Simulation summary

Q: What does PBE+SOC give for LuCu2Si2 in No. 139 (at the lattice parameters of CaCu2Si2)?
A: The density of states within about 0.2 eV of the Fermi level is 0.240 states/eV per atom.